Ti$_6$AlInC$_2$ (No. 51), (100)-plane biaxial strain: +3%, cell clamped out of plane by PBEsol -> density of states within about 0.4 eV of the Fermi level 0.742 states/eV per atom, energy relative to the unstrained cell 26.64 meV/atom, mean in-plane stress, positive in tension 10.25 GPa
NbWSe4 (C2/m), -1% biaxial strain in the (100) plane by PBE+D3(BJ) (remark: doubtful) -> density of states within about 0.4 eV of the Fermi level 0.463 states/eV per atom